Computed values

Crystal & Space group & System & Theory & Remark & Result \\
\hline
ThV2Si2N & P4/mmm & - & r²SCAN & - & formation energy -1.0 eV/atom \\
monoclinic VLi$_{2}$NaSi$_{4}$O$_{12}$ & P2$_{1}$, No. 4 & - & r²SCAN & - & total magnetic moment per atom 0.0 Bohr magnetons per atom \\
Pb8Tb18TiI18 & Cm & - & r2SCAN+rVV10 & 4f moments left out & total magnetic moment per atom 0.0 Bohr magnetons per atom \\
rhombohedral Ga$_{2}$Cr$_{4}$VGe$_{2}$C$_{3}$ & R3m, No. 160 & - & LDA & - & total magnetic moment per atom 0.0 Bohr magnetons per atom \\
Ti17Ru25Rh6Ge16 & I-43m & neutral Ti vacancy & r²SCAN & - & M$_{tot}$(with vacancy) − M$_{tot}$(pristine) 2.61 Bohr magnetons \\
tetragonal Ta$_{3}$Ge & P4$_{2}$/n, No. 86 & dilute Sb impurity & r²SCAN & - & Ge-site substitutional solution enthalpy of Sb 0.22 eV; Ge-site substitutional solution enthalpy of Sb at solute saturation 0.88 eV; volume change per Sb atom substituting for Ge 7.4 Å3; solute–vacancy binding energy of Sb substituting for Ge 0.75 eV \\
CsLi2Ba2Pt2 & I4/mmm & - & r2SCAN+rVV10 & - & modulus of elasticity in shear 8 GPa; tensile modulus 20 GPa \\
monoclinic GaSc$_{2}$Te (001) & P2$_{1}$/m, No. 11 & - & the study of adsorption in HSE06+D4 (starting from r2SCAN's structures) & - & O adsorption energy (HSE06+D4) -2.42 eV \\
LuHfTiRu3 & P3m1 & - & r²SCAN & - & formation energy -0.7 eV/atom \\
CoZnB & Cmcm & - & r²SCAN & - & formation energy -0.1 eV/atom \\
monoclinic CaSe$_{2}$O$_{5}$ (calcium diselenite) & C2/c, No. 15 & - & r²SCAN & - & calculated density 3.61 g/cc; ΔE vs. competing phases 14 meV/atom; cohesive energy 4.22 eV/atom \\
rhombohedral NaSn$_{2}$P$_{3}$O$_{12}$ & R-3, No. 148 & - & r2SCAN+rVV10 & - & total magnetic moment per atom 0.0 Bohr magnetons per atom \\
Ti3V2Re4Pd & P4/mmm & (110) surface & r²SCAN & - & surface formation energy 3.0 J m-2 \\
monoclinic Pd$_{11}$CuGdCa$_{3}$O$_{16}$ & Cm, No. 8 & - & r²SCAN & the magnetic order is undecided & largest atom-resolved magnetic moment 6.89 Bohr magnetons; magnetic polarization J 0.21 T; modulus of the electron spin polarization P(E$_{F}$) 2 % \\
triclinic LiGeSeS & P-1, No. 2 & - & HSE & - & mean atomic volume 23 Å³ per atom \\
tetragonal ordered AlSb$_{0.5}$P$_{0.5}$ & I-42d, No. 122 & - & r2SCAN+rVV10 & - & modulus of elasticity in shear 41 GPa; tensile modulus 103 GPa \\